crystal	symmetry	method	result
ordered Na0.5Li2.5As	R-3m, no. 166	r²SCAN	high-frequency dielectric constant 7.08; lowest zone-center optical phonon frequency 102 cm^-1; max. Gamma-point phonon frequency (incl. LO/TO splitting) 448 cm^-1; average polar-mode frequency ⟨ω⟩ 144 cm^-1
TlKTe3	Imm2, no. 44	r²SCAN	high-frequency dielectric constant 14.33
Ta2SrCs2O7	C2/c, no. 15	r²SCAN	high-frequency dielectric constant 2.87; lowest zone-center optical phonon frequency 27 cm^-1; max. Gamma-point phonon frequency (incl. LO/TO splitting) 894 cm^-1
CuSr2LiP2	Pmmn, no. 59	r²SCAN	high-frequency dielectric constant 8.54; lowest zone-center optical phonon frequency 84 cm^-1; max. Gamma-point phonon frequency (incl. LO/TO splitting) 459 cm^-1
baddeleyite-type TaON	-	r²SCAN	high-frequency dielectric constant 7.90; lowest zone-center optical phonon frequency 130 cm^-1; max. Gamma-point phonon frequency (incl. LO/TO splitting) 845 cm^-1; frequency of the softest polar mode 196 cm^-1; birefringence Δn at zero frequency 1.35
KAgCl2	R-3m	r²SCAN	high-frequency dielectric constant 3.05; wavenumber of the softest optical phonon 72 cm^-1; max. Gamma-point phonon frequency (incl. LO/TO splitting) 212 cm^-1; ν(Ag) for oscillation in unison with its own images 65 cm^-1
ZrFeTe	F-43m, no. 216	r²SCAN	high-frequency dielectric constant 18.61; wavenumber of the softest optical phonon 200 cm^-1; max. Gamma-point phonon frequency (incl. LO/TO splitting) 318 cm^-1; average Fe BEC -6.47 e; maximum principal refractive index n_max 4.31
CsSbO5H4	P-1, no. 2	HSE	high-frequency dielectric constant 2.51; lowest zone-center optical phonon frequency 47 cm^-1; max. Gamma-point phonon frequency (incl. LO/TO splitting) 3729 cm^-1
Cs2InF5	Cmmm	r²SCAN	high-frequency dielectric constant 2.19; lowest zone-center optical phonon frequency 23 cm^-1; max. Gamma-point phonon frequency (incl. LO/TO splitting) 564 cm^-1
Cs2BiReO6	P3m1	r²SCAN	high-frequency dielectric constant 2.61; lowest zone-center optical phonon frequency 28 cm^-1; max. Gamma-point phonon frequency (incl. LO/TO splitting) 926 cm^-1
VNaO2F2	P21, no. 4	r²SCAN	high-frequency dielectric constant 3.19; wavenumber of the softest optical phonon 74 cm^-1; max. Gamma-point phonon frequency (incl. LO/TO splitting) 1095 cm^-1; ν(Na) for oscillation in unison with its own images 200 cm^-1
MoLiNaO4	Imma, no. 74	GGA-PBEsol	high-frequency dielectric constant 3.17; lowest zone-center optical phonon frequency 85 cm^-1; max. Gamma-point phonon frequency (incl. LO/TO splitting) 912 cm^-1; ν(Li) for oscillation in unison with its own images 252 cm^-1
Li5NBr2	Immm, no. 71	r²SCAN	high-frequency dielectric constant 3.45; wavenumber of the softest optical phonon 82 cm^-1; max. Gamma-point phonon frequency (incl. LO/TO splitting) 685 cm^-1; 1/ε∞ − 1/ε_0 0.160
NbIrBa2O6	P4/mmm, no. 123	r²SCAN	high-frequency dielectric constant 7.08; lowest zone-center optical phonon frequency -195 cm^-1; max. Gamma-point phonon frequency (incl. LO/TO splitting) 773 cm^-1; max. principal BEC of Nb 9.28 e; maximum principal refractive index n_max 2.78
AlKF4	Pnma, no. 62	r²SCAN	high-frequency dielectric constant 1.80; wavenumber of the softest optical phonon 45 cm^-1; max. Gamma-point phonon frequency (incl. LO/TO splitting) 740 cm^-1; 1/ε∞ − 1/ε_0 0.356
KTaOCl4	C2/m	r²SCAN	high-frequency dielectric constant 3.35; wavenumber of the softest optical phonon -96 cm^-1; max. Gamma-point phonon frequency (incl. LO/TO splitting) 722 cm^-1; maximum principal refractive index n_max 1.94; max. principal BEC of Ta 10.18 e